Computed values

compound & system & theory & remark & As 3d5/2 CLS relative to the substrate component [eV] \\
\hline
bare, unpassivated (110) GaAs & surface As atom (bonded to H and 3 Ga; 0.4 Å below the adsorbate-free surface's top heavy atom) beside the adsorbed product of the step H2O → OH* + H* (H2O dissociates at a bond to H), coverage 0.74 × 10¹⁴ cm⁻² & HSE06 ΔSCF on r2SCAN+rVV10 geometries & its lab check passed, but had no case like this; the product may have lower forms & 0.59 \\